Calculated properties

formula  case  theory  remark  result
a-SiO₂ with a free-OH surface coverage of 1.4 groups/nm²  etch step (*O)3SiF + HF(g) + HF(g) → (*O)2SiF2 + *OH + HF(g) (HF breaking the Si-O back bond, with a second HF as the proton's relay), central Si with r(Si–F) = 1.58 Å and r(Si–O) = 1.62, 1.64, 1.66 Å before reaction, scissile bond 1.66 Å, A_cell = 1.45 nm²  RPBE//r²SCAN+rVV10  not checked against measurements; a lower adsorbed state, with the proton already passed, may exist; one patch of a glass that a learned potential made; one site of one small amorphous model; the surface is metastable, as it has a lower form  simultaneous adsorption energy of both reactant molecules (below zero when bound) -0.50 eV
H-terminated Si(111) (one H per surface Si atom)  etch step (*Si)3Si(OH) + H2O(g) + H2O(g) → (*Si)2Si(OH)2 + *SiH + H2O(g) (H2O breaking the Si-Si back bond, with a second H2O as the proton's relay), periodic slab with a lateral area of 1.15 nm²  r²SCAN+rVV10  not checked against measurements  simultaneous adsorption energy of both reactant molecules (below zero when bound) -0.92 eV; E(separated products) − E(separated reactants) -0.11 eV; ΔE on going from isolated reactants to isolated products at the preferred site among those tested -0.19 eV; reaction energy ΔE_r (free reactants to adsorbed products, desorption excluded) -0.38 eV; desorption energy of the gas-phase product 0.27 eV